Simulation summary

an extra Au atom in amorphous W39Si23N38, relaxed from the largest voids, mean over sites | PBEsol on r2SCAN geometries (remark: the same calculation in r2SCAN missed its lab check; a learned potential made the glass; the glass settled further at some sites; single hops understate the barrier to diffusion) | lowest single-hop migration barrier 2.29 eV | E_sol at the saddle point of the easiest hop, referenced to bulk Au 2.58 eV
a parallel bilayer of GaSe in AbbA AbbA stacking, under a vertical pressure of 4 GPa, sites lettered from the bottom, anions in capitals | r2SCAN+rVV10 (remark: not checked against measurements) | energy (enthalpy) relative to AbbA BccB stacking 255.27 meV per unit cell | vdW gap d_vdW (atomic plane to atomic plane) 3.455 Å
GaAlAs2 (P-4m2) with Zn on 6.25% of the Al sites (6.8×10²⁰ cm⁻³), ordered alloy, periodic array of neutral dopants, at the undoped r2SCAN lattice | DFT (r2SCAN) (remark: the same calculation in HSE06 missed its lab check) | SOC-induced change in optical effective mass (undoped host, rigid bands, same hole concentration) 23 %
wurtzite BeO alloyed with Zn at 33.3% of the cation sites, cell relaxed to zero stress, single Be32Zn16O48 SQS, all units switched together via the layered hexagonal phase | HSE06 on r2SCAN+rVV10 geometries (remark: not checked against measurements) | ΔEsw (switching barrier) 236.5 meV per formula unit
iPrOH adsorbed on aminated monoclinic HfO2(001), with 3.8 bridging NH2 and 3.8 bridging OH per nm², molecularly adsorbed at 0.95 per nm² | rev-vdW-DF2//r2SCAN+rVV10 (remark: not checked against measurements; the surface is metastable, as it has a lower form) | electronic adsorption energy ΔE_ads, exothermic negative -0.97 eV
Sb_Ti-doped cubic SrTiO3 (Pm-3m) at 6.25% Ti-site occupancy (1.0×10^21 cm^-3), regularly spaced neutral dopants, constrained to the pristine r2SCAN cell, no SO coupling | LAK on r2SCAN geometries (remark: not checked against measurements; forms that distort the whole host were lower) | VBM shift upon doping, with host-core alignment -0.077 eV | spectral weight PKm(k) of the valence band edge state 99 % | Sb contribution to the valence band maximum 0.0 % | doping-induced conduction band edge shift (aligned at the host cores) 0.110 eV | CBM spectral weight 91 % | Sb character at the bottom of the conduction band 0.1 %
the reactant complex of the gas-phase protolysis MoOCl4 + CH3C(O)OH → MoO(CH3C(O)O)Cl3 + HCl, singlet | r2SCAN-D4//ωB97X-D3(BJ) (remark: not checked against measurements) | enthalpy relative to the separated reactants at 298 K -70.0 kJ/mol
beta-gallia, complex of Ca incorporated on the Ga sublattice and a Ga-site vacancy, at Ga sites with 4 O neighbors (average 1.84 Å) and 6 O neighbors (average 2.00 Å), spin moment 2 μB in the 0 charge state and 1 μB in the -1 charge state | DFT (r2SCAN) (remark: the same atoms are lower as another defect; the spin is unsure; the host also self-traps holes; such energies were too low in their lab check) | photon energy of vertical emission on hole capture at charge -1, if radiative 0.17 eV | Franck-Condon photoionization energy for hole release from charge 0 1.93 eV
Si(111), with one H on each top Si atom, etch step (*Si)2Si(OH)2 + OH(g) → (*Si)Si(OH)3 + *Si• (OH• breaking the Si-Si back bond; once the site has reacted with 1 H2O), 1.15 nm² cell | r2SCAN+rVV10 (remark: this method missed its lab check on barriers; no saddle was found; semilocal DFT tends to lower or remove radicals' barriers; the path was followed in a higher electronic state) | barrier height measured from the initial state of the reaction path 0.00 eV
CdTe (cadmium(II) telluride) (space group F-43m, No. 216), under uniaxial tension along [210], all other stress components relaxed | DFT (r2SCAN) (remark: not checked against measurements) | engineering strain corresponding to the ideal tensile strength 25 %
hydrogen interstitial (H_i) in a-In-Mg-Zn-O with In:Mg:Zn = 3:1:2, mean across sites | HISS (remark: a learned potential made the glass; not checked against measurements) | depth of the (+1/-1) level below the conduction band edge with only the hydride included in charge state -1 -0.67 eV
regular Si atom (as a self-trapping site) near the interface of La-doped HfO2/SiO2 on Si(001), interface 4 between the lower (001) face of Si and amorphous SiO2, 2.0 Å into the SiO2, 4 O nearest neighbours | DFT (r2SCAN) (remark: one site in one model; shallow levels aren't counted) | Fermi-level-independent charge state within the band gap of Si 0.00 e
HfZrO4 (space group Pc), W on Hf's site next to interstitial H, net spin 1 μB at charge -2 and 0 μB at charge -3, in a metastable form at charge -3 | DD-r2SCAN | (2-/3-) CTL above the VBM 5.77 eV | (2-/3-) CTL below the CBM 0.56 eV
pristine GaN (10-10) facet, F atom (bonded to W, and to Ga of the surface; F-W 2.07 Å, F-surface Ga 1.98 Å) of intact adsorbed WF6, adsorbed at a surface density of 1.01 × 10¹⁴ per cm² | HSE06 ΔSCF on r2SCAN+rVV10 geometries (remark: its lab check passed, but had no case like this; partly dissociated, with a bond stretched by over 18%) | F 1s BE (vs. E_vac of the adsorbate-free surface, one-point calibration to experiment) 690.50 eV
γ-InSe (R3m) with Cl on 3.12% of the Se sites (5.3×10²⁰ cm⁻³), bulk layered crystal, periodic array of neutral dopants, site beside 3 In (in its layer's upper half, along z), at the undoped r2SCAN+rVV10 lattice, no spin-orbit coupling | HSE06 on r2SCAN+rVV10 geometries (remark: not checked against measurements) | ratio of doped to pristine band group velocity at the Fermi level, with supercell folding corrected for 0.96 | spectral weight of the band crossing EF after unfolding 96 % | Cl-projected weight of the band at EF 2.7 % | host band weight on the substitution site before doping (at the Fermi surface) 1.2 %
amorphous mixed oxide of indium, gallium and zinc in the atomic proportions 2:1:2, Zn atom (bonded to 4 O; to 5 O without the defect; 3.17 Å from the defect) at an O vacancy (charge +2; the missing O was bonded to 3 In; nearest metals In at 2.3 Å, In at 2.4 Å, In at 2.5 Å, Zn at 3.2 Å and In at 3.4 Å) | DFT (r2SCAN) (remark: not checked against measurements; a learned potential made the glass; includes a lasting rearrangement of the glass; without the cell's charged background, about 0.2 eV higher per unit of positive charge; with the core hole its sign may differ) | Zn 1s binding energy shift in the initial-state approximation, relative to the Zn mean in the pristine film 0.03 eV | Zn 1s binding energy shift in the initial-state approximation, relative to the same atom without the defect 0.29 eV
4H-polytype SiC(000-1) with one H atom bonded to each outermost C, etch step (*Si)3CH + OH(g) → (*Si)3C• + H2O(g) (OH• taking H), periodic surface cell, 0.98 nm² in area | HSE06-D3(BJ)//r2SCAN+rVV10 with a CCSD(T) cluster correction (remark: not checked against measurements; on the hexagonally stacked one of this polytype's two terraces) | energy change of reaction, separated reactants to products after desorption -0.81 eV | ΔE from separated reactants to adsorbed products, prior to desorption -1.08 eV | energy of the desorbed gaseous product relative to its adsorbed state 0.27 eV
aqueous cleavage of the Si-F bond of Si(OSiH3)3-F (a cluster model of fluorinated SiO2) by OH⁻, microsolvated by 3 extra waters, 1 mol/L etchant, associative route | ωB97M-V/SMD//B3LYP-D4 (remark: this method missed its lab check; the change with temperature is unreliable; rough, as its top isn't a saddle) | base-10 logarithm of the per-bond Eyring rate in s⁻¹ at 80 °C and an etchant concentration of 1 mol L⁻¹ 5.2
a-Ru35Ta65, generated by melt quenching | DFT (PBEsol) (remark: a learned potential made the glass) | typical dNN(Ru–Ru) 2.72 Å | typical nearest-neighbor distance dNN from Ru sites to Ta atoms 2.53 Å | typical dNN(Ta–Ta) 2.76 Å
Si2CN4 (silicon carbodiimide nitride) (space group Aea2, No. 41), Nb incorporated on the Si sublattice | r2SCAN with HSE06 band edges (remark: the carriers may be the host's own; a charge may not be stable; a further charge may be stable; this method missed its lab check) | lowest thermodynamically stable charge state -2 e
Zr(C2H5)I3* → Zr(C2H4)I3* + H* on the Al-terminated D0₂₃ ZrAl3(110) surface | r2SCAN+rVV10//rev-vdW-DF2 (remark: this method puts whole depositions too far uphill) | reaction energy E_rxn, non-interacting separate adsorbates -0.01 eV
NbC (niobium(IV) carbide) (space group Fm-3m, No. 225), F interstitial defect, alternative low-energy site, F kicks out a host C atom and occupies its site, coordinated by 6 Nb and 4 C, 0.42 Å from the nearest ideal C position, with host C displaced off-lattice | PBEsol on rescaled r2SCAN geometries (remark: not checked against measurements) | energy above the r2SCAN ground-state configuration (F coordinated by 6 Nb and 4 C, host C displaced from its lattice position, ZPE not included) 0.25 eV
SiO2 (amorphous, ordinary density, from bond switching), reaction Si-O + H2 → Si-H + H-O of one molecule with one Si-O bond, for cleavage of one 1.64 Å bond selected for a low transition-state energy, where the attacked Si has 4 O neighbors and the departing O has 2 Si neighbors, with an Si–O–Si angle of 129° | PBE0-D3(BJ) on r2SCAN+rVV10 geometries (remark: barely checked against measurements; the glass is a bond-switching model; probably about 0.2 eV too low, to judge by coupled cluster on molecules) | barrier height ΔE‡ relative to the infinitely separated molecule and glass 1.94 eV | activation energy relative to the molecule's lowest-energy state next to the bond 2.07 eV
product complex of the gas-phase protolysis Ir(EtCp)(CO)2 + HCl → IrCl(CO)2 + EtCpH, singlet; EtCpH: 1-ethylcyclopentadiene | ωB97X-D3(BJ) | Ir–C distance (bond broken in the reaction) 2.28 Å | iridium-carbon bond order from Mayer analysis for the bond that the reaction breaks 0.84 | H–Cl distance (bond broken in the reaction) 4.97 Å | hydrogen-chlorine bond order from Mayer analysis for the bond that the reaction breaks 0.00 | d(Ir–Cl) for the bond formed by the reaction 2.33 Å | Mayer bond order of the Ir–Cl bond formed in the reaction 0.72